First-principles data

Calculations on Y2BiIn3O9 in P63cm (temperature: 300) with Boltzmann equation in r²SCAN yield a Tr(κ$_{L}$)/3 (r2SCAN, T = 300 K) of 6.6 W/m-K, a lattice contribution to the thermal conductivity along the least conducting axis at 300 K, calculated by solving the BTE with the r²SCAN functional of 6.44 W/m-K, a ratio of κ$_{L}$ in the most conductive direction to that in the least conductive at 300 K (Boltzmann transport, r²SCAN) of 1.04, an average frequency-normalised phonon broadening at 300 K at the r2SCAN level of 2.4 % and a fractional contribution of intermode tunnelling to κ$_{ph}$ at T = 300 K from the phonon Boltzmann equation in r2SCAN of 7 %.
With PBEsol with the coupling to phonons, we obtain for SrIr$_{2}$SiP in I4mm, #107 a Sommerfeld constant γ of 4.39 mJ/(mol K²).
Calculations on MgRhSb in F-43m, #216 with LDA yield an atomic volume of 19.1 Å³/atom.
With r2SCAN, we obtain for SrCeO3 in Pnma (remark: or more) an electron effective mass in the lightest direction of 50 m₀ and an electron effective mass in the heaviest direction of 50 m₀.
Calculations on InGa$_{2}$S$_{3}$ in Cm, #8 with HSE06 yield a net spin moment of 0.00 μB per atom.
With r2SCAN, we obtain for Pt2HfIn in Fm-3m an atomic volume of 17.8 Å³/atom.
With DD-r²SCANH with spin-orbit coupling, we obtain for BaCeCl$_{6}$ in R-3, #148 a computed energy gap of 4.66 eV.
Calculations on CsCl-type NiBe (wavelength: 555, thickness: 10) with PBEsol yield a lowest principal plasma energy of 6.57 eV, a median-to-maximum ratio of the plasma frequencies along the three principal axes of 1, a reflectivity at 555 nm of 59 %, a plasmonic figure of merit −ε′/ε″ at 555 nm of 0.43, a L* of 81 and a CIE a* of 0.00.
Calculations on PdAg$_{5}$HgIn in P4/mmm, #123 with PBEsol, at 300 K with vibrations yield a vibrationally corrected PBEsol equilibrium volume at 300 K of 17.52 Å³/atom.
With r²SCAN+U, we obtain for Li4Ni3FeO8 in P-1 an atomic volume of 8.6 Å³/atom.
Calculations on Cd$_{3}$SnSe$_{5}$ in C222, #21 with r²SCAN+rVV10 yield a net spin moment of 0.00 μB per atom.
Calculations on Fe2P-type Pt$_{2}$Ge with r²SCAN, from the optical spectrum yield a plasma frequency ω$_{p}$ of the free electrons of 4.29 eV.